Ba6Sb2PN in P2_1/c, #14 / r2SCAN+rVV10 / mean electron mass: 0.75 m_e
HfK4S4 in P-1, #2 / r2SCAN+rVV10 / mean electron mass: 0.58 m_e
NpYTl2Cl8 in P2/m, #10 / r2SCAN+rVV10 / mean electron mass: 27.00 m_e
Cr3GaZn2Se8 in R-3m, #166 / r2SCAN / mean electron mass: 0.24 m_e